First-principles data

## ScAlGaN3 in C2/c, (010) surface, 13.9 Å film
PET-OMAD-S (machine-learned potential) results
surface energy: 1.88 J/m2

## NbWSi$_4$(100) in C2/m, 4.0 Å slab
rev-vdW-DF2 results
remark: doubtful: it includes the strain energy of another functional's geometry
surface energy: 2.27 J/m2

## TaWO4 in I41md, (110) surface, 7.4 Å film
PBE results
remark: doubtful: it includes the strain energy of another functional's geometry
surface energy: 1.26 J/m2

## B27 titanium monosilicide(010), 3.6 Å slab
PBEsol results
surface energy: 2.22 J/m2

## Ti$_2$PtPdSi$_2$(100) in Pmn2$_1$, 5.7 Å slab
r2SCAN results
surface energy: 2.37 J/m2

## Cu$_2$ZrWO$_6$(11$\bar{2}$0) in R$\bar{3}$, 10.4 Å slab
PBEsol results
surface energy: 0.88 J/m2

## fcc Ir in Fm-3m, (001) surface, 9.6 Å film
MACE-MPA-0 (machine-learned potential) results
surface energy: 2.86 J/m2

## cadmium selenide (CdSe) in Fm$\bar{3}$m, (001)-oriented surface, 11.3 Å slab
AM05 results
remark: doubtful: it includes the strain energy of another functional's geometry
surface energy: 0.29 J/m2

## alpha-quartz silica(0001), 5.4 Å slab
PBEsol results
surface energy: 2.34 J/m2
experiment: SiO2 (quartz, P3121): mean surface energy 0.78 J/m² (powder)

## Rh2O3(II)-type alumina(100), 3.5 Å slab
LDA results
remark: doubtful: it includes the strain energy of another functional's geometry
surface energy: 1.82 J/m2
experiment: Al2O3 (phase not stated): mean surface energy 0.905 J/m² (polycrystal)

## θ-Al2Cu in I4/mcm, (100) surface, 6.0 Å film
PBEsol results
surface energy: 1.48 J/m2

## δ′-niobium nitride(10$\bar{1}$0), 7.7 Å slab
PBE results
surface energy: 2.15 J/m2

## rock-salt hafnium nitride(001), 6.7 Å slab
PBEsol results
surface energy: 1.71 J/m2

## tantalum nitride (TaN) in P6$_3$/mmc, (10$\bar{1}$0)-oriented surface, 10.1 Å slab
PBE results
surface energy: 1.69 J/m2

## fluorite-type cobalt disilicide(111) in Fm$\bar{3}$m, 18.4 Å slab
PBE results
remark: doubtful: it includes the strain energy of another functional's geometry
surface energy: 1.46 J/m2

## 211 MAX phase vanadium aluminum carbide(10$\bar{1}$0), 12.6 Å slab
r2SCAN results
remark: doubtful: it includes the strain energy of another functional's geometry
surface energy: 3.27 J/m2

## W$_4$Mo(110) in C2/m, 4.2 Å slab
MACE-MPA-0 (machine-learned potential) results
surface energy: 3.36 J/m2

## Al2CS in R3m, (11-20) surface, 5.1 Å film
PET-MAD-S 1.6 (machine-learned potential) results
surface energy: 1.41 J/m2

## VFeSb in F-43m, (110) surface, 10.1 Å film
r2SCAN results
remark: doubtful: it includes the strain energy of another functional's geometry
surface energy: 2.07 J/m2

## ZnSnAsSb(11$\bar{2}$0) in R3m, 4.3 Å slab
r²SCAN+SOC results
remark: doubtful: it includes the strain energy of another functional's geometry
surface energy: 0.45 J/m2

## mercury telluride (HgTe) in F$\bar{4}$3m, (110)-oriented surface, 4.6 Å slab
PBE results
remark: doubtful: it includes the strain energy of another functional's geometry
surface energy: 0.06 J/m2

## InGa$_4$As$_4$Sb(11$\bar{2}$0) in R3m, 4.1 Å slab
PET-OMat-S+D3(BJ) (machine-learned potential) results
surface energy: 0.60 J/m2

## rutile zinc fluoride(001) in P4$_2$/mnm, 4.7 Å slab
r2SCAN results
surface energy: 0.92 J/m2

## 4H-Au in P63/mmc, (0001) surface, 16.8 Å film
PBE results
surface energy: 0.94 J/m2
experiment: Au (Fm-3m): mean surface energy 1.41 J/m² (near melting point)

## FeNiB$_2$(100) in Pmn2$_1$, 9.2 Å slab
PBEsol results
remark: doubtful
surface energy: 3.39 J/m2

## PdNiGe in P4/nmm, (100) surface, 9.1 Å film
RPBE results
remark: doubtful: it includes the strain energy of another functional's geometry
surface energy: 1.37 J/m2

## CoNiGeSi(100) in P2$_1$, 9.1 Å slab
WC results
remark: doubtful: it includes the strain energy of another functional's geometry
surface energy: 1.24 J/m2

## ZrMoN2 in P-6m2, (11-20) surface, 7.5 Å film
PBE results
surface energy: 1.51 J/m2

## Y$_2$CoAgSb$_2$(11$\bar{2}$0) in R3m, 4.6 Å slab
PET-MAD-S 1.6 (machine-learned potential) results
surface energy: 1.07 J/m2

## silver indium selenide (AgInSe$_2$) in P4/nmm, (100)-oriented surface, 5.9 Å slab
PBEsol results
surface energy: 0.56 J/m2

## hexagonal sodium phosphide(0001) in P6$_3$/mmc, 17.5 Å slab
r2SCAN results
remark: doubtful: it includes the strain energy of another functional's geometry
surface energy: 0.38 J/m2

## face-centered cubic silver(001), 12.2 Å slab
PBE results
remark: doubtful: it includes the strain energy of another functional's geometry
surface energy: 0.79 J/m2
experiment: Ag (Fm-3m): mean surface energy 1.14 J/m² (crystal-vapour)